First-principles data

Calculations on an unsupported 2-cation-layer Hf$_{0.5}$Zr$_{0.5}$O$_{2}$ (010) slab cleaved from the centrosymmetric orthorhombic Pbcn phase (pristine surface, alternating planes of hafnium and zirconium, indexed using lattice parameters 4.9, 5.7 and 5.2 Å) with r²SCAN+rVV10 (remark: this method missed its lab check; it may have no barrier to the lower form; only metastable) yield a change from the bulk in the spacing between cation layers 1 and 2 (counted from the face with the higher vacuum level) of -1.0 %.
With r²SCAN+rVV10, we obtain for a free-standing (110) film of 8 cation layers cut from monoclinic (P21/c) ZrO2 (with 1 HF taken up on each face per 39 Å² cell) (remark: not checked against measurements) a change from the bulk in the spacing between cation layers 1 and 2 (counted from the surface, mean of both faces) of -7.5 %, a change from the bulk in the spacing between cation layers 2 and 3 (counted from the surface, mean of both faces) of 3.3 %, a change from the bulk in the spacing between cation layers 3 and 4 (counted from the surface, mean of both faces) of -2.1 % and a change from the bulk in the spacing between cation layers 4 and 5 (counted from the surface, mean of both faces) of 1.4 %.
Calculations on a freestanding HfO$_{2}$ membrane with (001) faces and 6 cation layers, derived from the polar oIII polymorph (Pca2_1) (polarization along c, 1 Cl⁻ adsorbed on the positive surface and 1 H⁺ on the negative surface per 26 Å² cell) with r²SCAN+rVV10 (remark: not checked against measurements) yield a change from the bulk in the spacing between cation layers 1 and 2 (counted from the polarization's positive face) of -6.6 %, a change from the bulk in the spacing between cation layers 2 and 3 (counted from the polarization's positive face) of -1.0 %, a change from the bulk in the spacing between cation layers 3 and 4 (counted from the polarization's positive face) of -0.7 %, a change from the bulk in the spacing between cation layers 4 and 5 (counted from the polarization's positive face) of 0.4 % and a change from the bulk in the spacing between cation layers 5 and 6 (counted from the polarization's positive face) of -1.3 %.
With r²SCAN+rVV10, we obtain for an unsupported w-ZnO(11-20) film (P6_3mc, 10 cation layers) (biaxially strained by +2%, no adsorbates) (remark: this method missed its lab check) a change from the bulk in the spacing between cation layers 1 and 2 (counted from the surface, mean of both faces) of -19.2 %, a change from the bulk in the spacing between cation layers 2 and 3 (counted from the surface, mean of both faces) of 5.4 %, a change from the bulk in the spacing between cation layers 3 and 4 (counted from the surface, mean of both faces) of -2.2 %, a change from the bulk in the spacing between cation layers 4 and 5 (counted from the surface, mean of both faces) of 1.2 % and a change from the bulk in the spacing between cation layers 5 and 6 (counted from the surface, mean of both faces) of -0.8 %.
Calculations on a freestanding 10-cation-layer (010) slab cleaved from bulk C2/m β-Ga$_{2}$O$_{3}$ (orientation given for a 12.2 × 3.0 × 5.8 Å bulk cell, each surface carrying 10 adsorbed H$_{2}$O per 69 Å²) with r²SCAN+rVV10 (remark: not checked against measurements) yield a change from the bulk in the spacing between cation layers 1 and 2 (counted from the surface, mean of both faces) of 2.4 %, a change from the bulk in the spacing between cation layers 2 and 3 (counted from the surface, mean of both faces) of -1.1 %, a change from the bulk in the spacing between cation layers 3 and 4 (counted from the surface, mean of both faces) of 0.7 %, a change from the bulk in the spacing between cation layers 4 and 5 (counted from the surface, mean of both faces) of -0.8 % and a change from the bulk in the spacing between cation layers 5 and 6 (counted from the surface, mean of both faces) of 0.5 %.
Calculations on a free-standing (100) film of 6 cation layers cut from rutile (P42/mnm) SnO2 (2×1 cell, with 1 × (O replaced by 2 F) on each face per 30 Å² cell) with r²SCAN+rVV10 (remark: not checked against measurements) yield a change from the bulk in the spacing between cation layers 1 and 2 (counted from the surface, mean of both faces) of 0.3 %, a change from the bulk in the spacing between cation layers 2 and 3 (counted from the surface, mean of both faces) of 0.2 % and a change from the bulk in the spacing between cation layers 3 and 4 (counted from the surface, mean of both faces) of 0.2 %.
Calculations on an unsupported 2-cation-layer slab model of the rutile (P42/mnm) TiO$_{2}$ (101) surface (without adsorbed species) with r²SCAN+rVV10 (remark: this method missed its lab check) yield a change from the bulk in the spacing between cation layers 1 and 2 (counted from the surface, mean of both faces) of -9.5 %.
With r²SCAN+rVV10, we obtain for a free-standing (10-10) film of 12 cation layers cut from α (corundum, R-3c) Al2O3 (indexed on a 4.8 × 4.8 × 13.0 Å cell, with 2 H2O taken up on each face per 62 Å² cell) (remark: not checked against measurements) a change from the bulk in the spacing between cation layers 1 and 2 (counted from the surface, mean of both faces) of -1.4 %, a change from the bulk in the spacing between cation layers 2 and 3 (counted from the surface, mean of both faces) of 2.9 %, a change from the bulk in the spacing between cation layers 3 and 4 (counted from the surface, mean of both faces) of -0.8 %, a change from the bulk in the spacing between cation layers 4 and 5 (counted from the surface, mean of both faces) of 0.3 %, a change from the bulk in the spacing between cation layers 5 and 6 (counted from the surface, mean of both faces) of -0.2 % and a change from the bulk in the spacing between cation layers 6 and 7 (counted from the surface, mean of both faces) of 0.2 %.
With r²SCAN+rVV10, we obtain for an unsupported w-GaN(10-10) film (P6_3mc, 7 cation layers) (without adsorbed species) (remark: this method missed its lab check) a change from the bulk in the spacing between cation layers 1 and 2 (counted from the surface, mean of both faces) of -2.8 %, a change from the bulk in the spacing between cation layers 2 and 3 (counted from the surface, mean of both faces) of -0.6 % and a change from the bulk in the spacing between cation layers 3 and 4 (counted from the surface, mean of both faces) of -0.3 %.
Calculations on a free-standing (0001) film of 2 cation layers cut from wurtzite (P63mc) AlN (2×2 cell, with 3 × (OH⁻ added on the positive face and H⁺ added on the negative face) per 33 Å² cell, faces named by its polarization as cut) with r²SCAN+rVV10 (remark: not checked against measurements; the film left that phase as it relaxed, and what it became depends on the search; the phase may yet survive in DFT) yield a change from the bulk in the spacing between cation layers 1 and 2 (counted from the polarization's positive face) of 8.2 %.